DFT results

r2SCAN-D4/SMD//B3LYP-D4 run on cleavage of the Si–H bond in Si(SiH3)2(OH)-H (Si cluster model) by aqueous HF2⁻, 3 further explicit waters, etchant at 1 mol/L, associative path (remark: this method missed its lab check) finished: reactant-complex free energy at 25 °C, referenced to the free reactants = 11.5 kJ/mol, first transition-state free energy referenced to the reactants at infinite separation (silicon–fluorine bond formation, 25 °C) = 47.4 kJ/mol, ΔGIM relative to the sum of the isolated reactants (adduct intermediate, T = 25 °C) = 35.2 kJ/mol, G_rel of the second TS (Si–H bond rupture with H transfer, 25 °C, zero at the isolated reactants) = 38.5 kJ/mol, relative free energy of the product complex (PC) at 25 °C, with the sum of the isolated reactants set to zero = -64.8 kJ/mol
r2SCAN+rVV10 run on H-covered (000-1) surface of GaN, reaction H* + H* → H2(g) (recombinative desorption) at two neighbouring top atoms (N-H and N-H), H on three top atoms in four, 1.05 nm² cell finished: zero-point vibrational energy (ZPVE) correction to the reaction energy for forming the separated products = -0.38 eV
r2SCAN+rVV10 run on amorphous Ta2O5 with 4.7 OH per nm², reaction [C6H6N]* + MoCl5 → Cl* + [C6H6N]MoCl4* at a full inhibitor layer of aniline (bound by aniline + OH* → C6H6N* + H2O; 3.9 per nm²), 1.27 nm² cell (remark: not checked against measurements; from a constrained structure, not a true saddle; one patch of a glass that a learned potential made; the slab has a lower form; the top may be a constrained point on the way into the layer) finished: ETS − E(separated reactants) = -0.30 eV
r2SCAN+rVV10 run on free-standing (112) slab of tetragonal (P42/nmc) HfO2 with 8 cation layers, indexed on a 3.6 × 3.6 × 5.2 Å cell, with 2 H2O taken up on each face per 36 Å² cell (remark: not checked against measurements; it may have no barrier to the lower form; only metastable) finished: average bond length d_avg in cation layer 1 from the surface (mean of both sides of the slab) = 2.144 Å, average bond length d_avg in cation layer 2 from the surface (mean of both sides of the slab) = 2.104 Å, average bond length d_avg in cation layer 3 from the surface (mean of both sides of the slab) = 2.160 Å, average bond length d_avg in cation layer 4 from the surface (mean of both sides of the slab) = 2.133 Å